Q: What does r2SCAN shifted to the HSE06 gap give for Nb₃LaO₉ (P2₁/m)?
A: The refractive index at long wavelengths is 2.25, the electronic permittivity is 5.08, the refractive index at 589 nm is 2.34, the birefringence at long wavelengths is 0.129, the birefringence at 589 nm is 0.157 and the Abbe number is 20.

Task: estimate the DFT (r2SCAN) result for PtNb₄Ta₄ (I4/mmm).
Answer: plasma frequency 4.96 eV, rms Fermi velocity 4.63 ×10⁵ m/s, resistivity times mean free path 10.4 ×10⁻¹⁶ Ω m², lowest plasma frequency 4.49 eV, highest plasma frequency 5.80 eV and resistivity times mean free path along best axis 7.72 ×10⁻¹⁶ Ω m²

Task: estimate the DFT (r2SCAN) result for CoZr₁₀Sb₅ (I422).
Answer: bulk modulus 119 GPa

Task: estimate the DFT (r2SCAN) result for Sc6RuIn2 (P-62m).
Answer: quadrupole coupling size (In) 337 MHz and highest NQR line (In) 56.2 MHz